First-principles data

## FeNiB2 in I-4m2, (100) surface, 7.4 Å film
DFT-PBE results
average nearest-neighbour interatomic distance: 1.927 Å
height difference between the highest and lowest nuclei in the film: 5.921 Å
shortest interatomic distance: 1.737 Å

## L21 MnRh2Ge, (110)-oriented surface, 4.3 Å thick
DFT-PBEsol results
average nearest-neighbour interatomic distance: 2.542 Å
height difference between the highest and lowest nuclei in the film: 2.434 Å
shortest interatomic distance: 2.530 Å

## Al2AsSb in R3m, (11-20) surface, 8.4 Å film
DFT-PBEsol results
average nearest-neighbour interatomic distance: 2.502 Å
height difference between the highest and lowest nuclei in the film: 7.255 Å
shortest interatomic distance: 2.440 Å

## AgCuIn4 in I422, (100)-oriented surface, 13.5 Å thick
DFT-PBEsol results
average nearest-neighbour interatomic distance: 2.739 Å
height difference between the highest and lowest nuclei in the film: 12.26 Å
shortest interatomic distance: 2.674 Å

## Ti3MoN2 in Imm2, (010) surface, 6.2 Å film
DFT-r2SCAN results
average nearest-neighbour interatomic distance: 2.014 Å
height difference between the highest and lowest nuclei in the film: 4.401 Å
shortest interatomic distance: 1.945 Å

## Co2NiSi6 in I4/mmm, (100)-oriented surface, 7.6 Å thick
DFT-PBE results
average nearest-neighbour interatomic distance: 2.315 Å
height difference between the highest and lowest nuclei in the film: 6.059 Å
shortest interatomic distance: 2.264 Å

## MgHgI4 in P21/m, sheet, 2 layers
PBE+D3(BJ) results
average nearest-neighbour interatomic distance: 2.771 Å
separation of the outermost nuclei along the surface normal: 9.919 Å
average spacing between adjacent layers: 6.373 Å

## TiSSe in P3m1, sheet, 1 layer
PBE+D3(BJ) results
average nearest-neighbour interatomic distance: 2.456 Å
separation of the outermost nuclei along the surface normal: 2.996 Å
lattice constant a: 3.426 Å

## NiW in P4/mmm, (110) surface, 11.2 Å film
DFT-PBEsol results
average nearest-neighbour interatomic distance: 2.550 Å
height difference between the highest and lowest nuclei in the film: 9.235 Å
shortest interatomic distance: 2.476 Å

## InAlCTe in R3m, (11-20)-oriented surface, 5.4 Å thick
DFT-PBEsol results
average nearest-neighbour interatomic distance: 2.222 Å
height difference between the highest and lowest nuclei in the film: 4.779 Å
shortest interatomic distance: 1.924 Å

## α-GaN, (10-10)-oriented surface, 13.8 Å thick
DFT-PBEsol results
average nearest-neighbour interatomic distance: 1.901 Å
height difference between the highest and lowest nuclei in the film: 11.90 Å
shortest interatomic distance: 1.810 Å

## HfO2 in Pca21, (100)-oriented surface, 10.4 Å thick
DFT-PBEsol results
average nearest-neighbour interatomic distance: 1.991 Å
height difference between the highest and lowest nuclei in the film: 10.10 Å
shortest interatomic distance: 1.949 Å